First-principles data

With r²SCAN, we obtain for HgZn2S3 [Fdd2] a density of 5.51 g/cm³, an energy above competing phases of 21 meV/atom and a cohesive energy of 2.76 eV/atom.
Calculations on defect chalcopyrite CdGa2Te4 [I-4] (pair: Cd Ga) with PET-MAD, in a cluster expansion on structures that the potential relaxed and DFT didn't yield a disordering temperature by a learned potential's cluster expansion of 800 K, a temperature of full disorder by a learned potential's cluster expansion of 870 K, a share of antisites at 1000 K by a learned potential's cluster expansion of 65.8 % and an ordering energy by a learned potential's cluster expansion of 24 meV per atom.
With r²SCAN, we obtain for rhombohedral Ta4Os [R-3m] a shear modulus of 92 GPa and a Young's modulus of 244 GPa.
Calculations on tetragonal Si3C [P-4m2] with r²SCAN yield a share of the equilibrium shape on {001} of 0.0 %.